With r²SCAN+rVV10, we obtain for Ni₂Sb₄Sr₃ [No. 12] a color coordinate L* of 72, an a* (CIELAB colour) of 0.00, a yellowness (b*) of 5 and a colour coordinate C* (CIELAB) of 5.